Calculated properties

Task: estimate the transition-state theory on optB88-vdW//r²SCAN+rVV10 result for tetrakis(dimethylamido)hafnium adsorbed on a full inhibitor layer of imidazole (bound by imidazole + OH* → C3H3N2* + H2O; 3.3 per nm²), less one molecule per cell, on a-HfO2 with an OH site density of 6.7 sites/nm² (surface cell area 1.19 nm²) (remark: not checked against measurements; a better pose may have been missed; one patch of a glass that a learned potential made; with estimated vibrations).
Answer: Arrhenius activation energy Ea,des for desorption of the intact molecule, T = 250 °C 1.42 eV, common logarithm of k_des in s⁻¹ for the molecularly adsorbed species leaving intact at 150 °C 2.2, common logarithm of k_des in s⁻¹ for the molecularly adsorbed species leaving intact at 250 °C 5.4 and common logarithm of k_des in s⁻¹ for the molecularly adsorbed species leaving intact at 350 °C 7.6

Q: What does transition-state theory on optB88-vdW//r²SCAN+rVV10 give for MoCl5 adsorbed on a full inhibitor layer of imidazole (bound by imidazole → C3H3N2* + ½ H2; 6.1 per nm²) on clean tungsten (110) surface (surface cell area 1.48 nm²) (remark: not checked against measurements; each molecule is taken to wait as the bound ion; the adsorbed precursor is ionized, so this holds only at about one per cell; with estimated vibrations)?
A: The Arrhenius activation energy Ea,des for desorption of the intact molecule, T = 400 °C is 2.98 eV, the common logarithm of k_des in s⁻¹ for the molecularly adsorbed species leaving intact at 250 °C is -11.9, the common logarithm of k_des in s⁻¹ for the molecularly adsorbed species leaving intact at 400 °C is -5.5 and the common logarithm of k_des in s⁻¹ for the molecularly adsorbed species leaving intact at 550 °C is -1.4.

Task: estimate the transition-state theory on optB88-vdW//r²SCAN+rVV10 result for tricarbonyl(trimethylenemethane)ruthenium adsorbed on a full inhibitor layer of phenylphosphonic acid (bound by PhPO3H2 → PC6H6O3* + ½ H2; 1.9 per nm²), less one molecule per cell, on bare Ru(0001) (1.57 nm² cell) (remark: not checked against measurements; with estimated vibrations).
Answer: Arrhenius activation energy Ea,des for desorption of the intact molecule, T = 250 °C 3.24 eV, common logarithm of k_des in s⁻¹ for the molecularly adsorbed species leaving intact at 150 °C -20.4, common logarithm of k_des in s⁻¹ for the molecularly adsorbed species leaving intact at 250 °C -13.0 and common logarithm of k_des in s⁻¹ for the molecularly adsorbed species leaving intact at 350 °C -8.0

Q: What does transition-state theory on r²SCAN+rVV10 give for dimethylbis(methylcyclopentadienyl)hafnium adsorbed on TiN(111), with a full layer of O in the places of the next N, and H on one O in three (1.62 nm² cell) (remark: not checked against measurements)?
A: The Arrhenius activation energy Ea,des for desorption of the intact molecule, T = 250 °C is 0.96 eV, the log10 of the pre-exponential factor for molecular desorption in s⁻¹ at 250 °C is 17.5, the common logarithm of k_des in s⁻¹ for the molecularly adsorbed species leaving intact at 150 °C is 6.0, the common logarithm of k_des in s⁻¹ for the molecularly adsorbed species leaving intact at 250 °C is 8.2, the common logarithm of k_des in s⁻¹ for the molecularly adsorbed species leaving intact at 350 °C is 9.7 and the common logarithm of k_des in s⁻¹ for the molecularly adsorbed species leaving intact at 450 °C is 10.7.

Task: estimate the transition-state theory on HSE06-D3(BJ)//r²SCAN+rVV10 result for bis(cyclopentadienyl)nickel adsorbed on a full inhibitor layer of (dimethylamino)trimethylsilane (bound by SiMe3(NMe2) + H* → SiC3H9* + C2H7N; 2.8 per nm²) on a-SiO2 with an OH site density of 4.1 sites/nm² (surface cell area 1.45 nm²) (remark: not checked against measurements; one patch of a glass that a learned potential made; the slab has a lower form; with estimated vibrations).
Answer: Arrhenius activation energy Ea,des for desorption of the intact molecule, T = 250 °C 0.47 eV, common logarithm of k_des in s⁻¹ for the molecularly adsorbed species leaving intact at 150 °C 10.6, common logarithm of k_des in s⁻¹ for the molecularly adsorbed species leaving intact at 250 °C 11.7 and common logarithm of k_des in s⁻¹ for the molecularly adsorbed species leaving intact at 350 °C 12.4

Task: estimate the transition-state theory on HSE06-D3(BJ)//r²SCAN+rVV10 result for MoCl5 adsorbed on β-Si3N4(0001) with 6.0 Si-H and 6.0 NH per nm² (1.50 nm² cell) (remark: not checked against measurements; includes a rearrangement of the surface; the adsorbed molecule has a nearly broken bond).
Answer: Arrhenius activation energy Ea,des for desorption of the intact molecule, T = 250 °C 1.63 eV, common logarithm of k_des in s⁻¹ for the molecularly adsorbed species leaving intact at 150 °C -1.9, common logarithm of k_des in s⁻¹ for the molecularly adsorbed species leaving intact at 250 °C 1.8, common logarithm of k_des in s⁻¹ for the molecularly adsorbed species leaving intact at 350 °C 4.4 and common logarithm of k_des in s⁻¹ for the molecularly adsorbed species leaving intact at 450 °C 6.2

Task: estimate the transition-state theory on optB88-vdW//r²SCAN+rVV10 result for bis(ethylcyclopentadienyl)ruthenium adsorbed on a full inhibitor layer of aniline (bound by aniline + OH* → C6H6N* + H2O; 3.3 per nm²), less one molecule per cell, on hydroxylated hexagonal La2O3(0001), with 10.0 OH per nm² (1.20 nm² cell) (remark: not checked against measurements; the slab has a lower form; the surface has many forms, and lower ones may exist; with estimated vibrations).
Answer: Arrhenius activation energy Ea,des for desorption of the intact molecule, T = 250 °C 1.04 eV, common logarithm of k_des in s⁻¹ for the molecularly adsorbed species leaving intact at 150 °C 5.9, common logarithm of k_des in s⁻¹ for the molecularly adsorbed species leaving intact at 250 °C 8.2 and common logarithm of k_des in s⁻¹ for the molecularly adsorbed species leaving intact at 350 °C 9.8

Task: estimate the transition-state theory on optB88-vdW//r²SCAN+rVV10 result for MoF6 adsorbed on a full inhibitor layer of butanal (bound by butanal → C4H7O* + ½ H2; 5.9 per nm²), less one molecule per cell, on clean molybdenum (110) surface (surface cell area 1.54 nm²) (remark: not checked against measurements; it binds more strongly between the inhibitors; the adsorbed precursor is ionized, so this holds only at about one per cell; with estimated vibrations).
Answer: Arrhenius activation energy Ea,des for desorption of the intact molecule, T = 400 °C 1.48 eV, common logarithm of k_des in s⁻¹ for the molecularly adsorbed species leaving intact at 250 °C 1.0, common logarithm of k_des in s⁻¹ for the molecularly adsorbed species leaving intact at 400 °C 4.2 and common logarithm of k_des in s⁻¹ for the molecularly adsorbed species leaving intact at 550 °C 6.2

Q: What does transition-state theory on rev-vdW-DF2//r²SCAN+rVV10 give for HfCl4 adsorbed on a full inhibitor layer of bis(dimethylamino)dimethylsilane (bound by SiMe2(NMe2)2 → SiC4H12N* + C2H6N*; 1.3 per nm²) on distorted bare cubic TaN(100) surface (surface cell area 1.54 nm²) (remark: not checked against measurements; its electronic state is in doubt; the ideal slab's distortion is peculiar to this cell; with estimated vibrations)?
A: The Arrhenius activation energy Ea,des for desorption of the intact molecule, T = 250 °C is 1.19 eV, the common logarithm of k_des in s⁻¹ for the molecularly adsorbed species leaving intact at 150 °C is 3.8, the common logarithm of k_des in s⁻¹ for the molecularly adsorbed species leaving intact at 250 °C is 6.5 and the common logarithm of k_des in s⁻¹ for the molecularly adsorbed species leaving intact at 350 °C is 8.3.

Q: What does transition-state theory on optB88-vdW//r²SCAN+rVV10 give for HfCl4 adsorbed on a full inhibitor layer of thiophene (bound by thiophene → C4H3S* + ½ H2; 4.7 per nm²) on bare Cu(111) (1.48 nm² cell) (remark: not checked against measurements; with estimated vibrations)?
A: The Arrhenius activation energy Ea,des for desorption of the intact molecule, T = 250 °C is 0.44 eV, the common logarithm of k_des in s⁻¹ for the molecularly adsorbed species leaving intact at 150 °C is 11.6 and the common logarithm of k_des in s⁻¹ for the molecularly adsorbed species leaving intact at 250 °C is 12.6.

Task: estimate the transition-state theory on HSE06-D3(BJ)//r²SCAN+rVV10 result for tetrakis(dimethylamido)hafnium adsorbed on a full inhibitor layer of butylphosphonic acid (bound by BuPO3H2 → PC4H10O3* + H*; 2.8 per nm²), less one molecule per cell, on native cobalt oxide, modelled as wurtzite CoO(0001) with 5.7 bridging OH/nm² (surface cell area 1.40 nm²) (remark: not checked against measurements; with estimated vibrations).
Answer: Arrhenius activation energy Ea,des for desorption of the intact molecule, T = 250 °C 1.01 eV, common logarithm of k_des in s⁻¹ for the molecularly adsorbed species leaving intact at 150 °C 10.3 and common logarithm of k_des in s⁻¹ for the molecularly adsorbed species leaving intact at 250 °C 12.6

Q: What does transition-state theory on optB88-vdW//r²SCAN+rVV10 give for bis(ethylcyclopentadienyl)ruthenium adsorbed on clean iridium (111) surface (surface cell area 1.02 nm²) (remark: not checked against measurements; crowded by its periodic images; the adsorbed molecule has a nearly broken bond)?
A: The Arrhenius activation energy Ea,des for desorption of the intact molecule, T = 250 °C is 2.49 eV, the common logarithm of k_des in s⁻¹ for the molecularly adsorbed species leaving intact at 150 °C is -10.2, the common logarithm of k_des in s⁻¹ for the molecularly adsorbed species leaving intact at 250 °C is -4.5, the common logarithm of k_des in s⁻¹ for the molecularly adsorbed species leaving intact at 350 °C is -0.7 and the common logarithm of k_des in s⁻¹ for the molecularly adsorbed species leaving intact at 450 °C is 2.0.

Task: estimate the transition-state theory on HSE06-D3(BJ)//r²SCAN+rVV10 result for bis(ethylbenzene)molybdenum adsorbed on amorphous Si2N2O with 1.7 NH2, 3.4 OH and 3.4 NH per nm² (1.18 nm² cell) (remark: not checked against measurements; one patch of a glass that a learned potential made; the slab has a lower form).
Answer: Arrhenius activation energy Ea,des for desorption of the intact molecule, T = 250 °C 0.96 eV, common logarithm of k_des in s⁻¹ for the molecularly adsorbed species leaving intact at 150 °C 6.5, common logarithm of k_des in s⁻¹ for the molecularly adsorbed species leaving intact at 250 °C 8.7, common logarithm of k_des in s⁻¹ for the molecularly adsorbed species leaving intact at 350 °C 10.2 and common logarithm of k_des in s⁻¹ for the molecularly adsorbed species leaving intact at 450 °C 11.2

Task: estimate the transition-state theory on r²SCAN+rVV10 result for HfCl4 adsorbed on a full inhibitor layer of (dimethylamino)trimethylsilane (bound by SiMe3(NMe2) → SiC5H14N* + ½ H2; 2.0 per nm²) on clean rhodium (111) surface (surface cell area 0.99 nm²) (remark: not checked against measurements; it binds more strongly between the inhibitors; r2SCAN+rVV10's magnetism here may be an artefact; with estimated vibrations).
Answer: Arrhenius activation energy Ea,des for desorption of the intact molecule, T = 250 °C 0.61 eV, log10 of the pre-exponential factor for molecular desorption in s⁻¹ at 250 °C 16.5, common logarithm of k_des in s⁻¹ for the molecularly adsorbed species leaving intact at 150 °C 9.2, common logarithm of k_des in s⁻¹ for the molecularly adsorbed species leaving intact at 250 °C 10.6 and common logarithm of k_des in s⁻¹ for the molecularly adsorbed species leaving intact at 350 °C 11.5